{"compound": "cubic Ta3Be2AlC", "space_group": "Fd-3m, No. 227", "method": "r2SCAN, intrinsic part, bands filled at 300 K", "spin Hall conductivity in r2SCAN [ħ/e S/cm]": -1559, "spin Hall conductivity in r2SCAN with the spin along its own flow [ħ/e S/cm]": 0}
{"compound": "hexagonal VPt3", "space_group": "P6_3/mmc, No. 194", "system": "double counting: fixed, bands: r2scan, kelvin: 600", "method": "r2SCAN+DMFT at 600 K with a fixed double counting", "resistivity's change with a tenth of the assumed scattering rate [%]": 73}